Calculated properties

Compound & Space group & System & Method & Remark & Result \\
\hline
gaseous Zr(tBu)Cl3⁺ & - & doublet, cation of: (tert-butyl)trichlorozirconium & ωB97X-D3(BJ) & - & maximum Hirshfeld net spin (α − β) at any one chlorine centre 0.04 \\
amorphous phase of In-Ga-Zn-O with 10:1:1 cation stoichiometry & - & In atom (bonded to 4 O; to 5 O without the defect; 2.05 Å from the defect) at an O vacancy (charge 0; the missing O was bonded to 3 In; nearest metals In at 1.7 Å, In at 2.1 Å, In at 2.1 Å, In at 3.1 Å and In at 3.6 Å) & LAK on r2SCAN geometries & such values missed their lab check, which had only other elements; a learned potential made the glass & C_Q(¹¹⁵In) 232 MHz \\
Co substituting for Sc at the Σ5 (210)[001] symmetric tilt grain boundary in L12 Al3Sc & - & most stable site, one solute atom per 1.12 nm² & r2SCAN & - & shortest Co-Al distance from the solute 2.40 Å; shortest Co-Sc distance from the solute 2.64 Å; Hirshfeld spin moment of the Co solute 0.00 μ_B; Co solute Voronoi volume 13.7 Å3 \\
HfO2(001) (monoclinic, clean surface) & - & ordered monolayer of the carboxylic acid C11H5F17O2 (R-COOH → RCOO* + H*, R = 1H,1H,2H,2H-perfluorodecyl, H* on a surface anion), 3.79 molecules per nm², 1 per cell & optB88-vdW on rev-vdW-DF2 geometries & this kind of calculation missed its lab check; such changes were mostly too negative; includes a rearrangement of the surface & work function shift ΔΦ on coating (vacuum-level step, excluding band bending) -0.03 eV \\
amorphous phase of In-Ga-Zn-O with 1:4:1 cation stoichiometry & - & Ga atom (neighbours O at 1.93, 1.95, 1.98 and 2.02 Å; H at 1.56 Å; nearest metal Ga at 3.01 Å; 1.56 Å from the defect) at interstitial H (charge -1; as H on metal; nearest metals Ga at 1.6 Å, Zn at 2.5 Å, Ga at 2.7 Å, In at 2.9 Å and In at 3.3 Å) & LAK ΔSCF on r2SCAN geometries & not checked against measurements; a learned potential made the glass; usually not the lowest form at this charge; without the cell's charged background, about 0.2 eV higher per unit of positive charge & ΔE_B(Ga 2p) with respect to the pristine-film Ga average -0.30 eV \\
reaction AlH(iPr-amd)* → AlH* + iPr-amd* on Al/Co-terminated CoAl(110) & - & iPr-amd: N,N'-diisopropylacetamidinate & optB88-vdW//rev-vdW-DF2 & the same calculation in rev-vdW-DF2 missed its lab check; a much lower path may exist; DFT didn't follow the whole path & activation energy (E_a) relative to the adsorbed reactant state 2.49 eV \\
B2 Ge1 Mg2 Rh5 & P4/mbm, #127 & r2SCAN structure & r2SCAN & - & Fermi velocity averaged over the Fermi surface 4.95 ×10⁵ m/s \\
CCHCH2CCCHCHC* → CCH2CHC* + CCHCHC* on CN-precovered Ru(0001) (2.0 CN/nm²) & - & 1.02 nm² cell & harmonic transition-state theory on RPBE//rev-vdW-DF2 & close to its periodic image, so may depend on the cell's size & lg(k_fwd/s⁻¹) at 200 °C 4.2; lg(k_fwd/s⁻¹) at 300 °C 5.8; lg(k_fwd/s⁻¹) at 400 °C 6.9; 300 °C reverse rate constant per site at unit coverages, log10(k/s⁻¹) 0.8 \\